crystal, space group, system, method, remark, result
intermetallic TiRhCu4, F-43m, -, DFT-r2SCAN, -, shear modulus (Hill average) 64.86 GPa; Young's modulus (Hill average) 174.2 GPa; elastic constant C11 292.9 GPa; elastic constant C12 131.2 GPa; elastic constant C44 55.97 GPa; Poisson's ratio (Hill average) 0.343
Co1 Ir1 Ni2 Si6 V2, Pc, 2/2 SL, DFT-PBEsol, doubtful: the gap is so narrow that the bands may be inverted, electron effective mass 2.90 m_e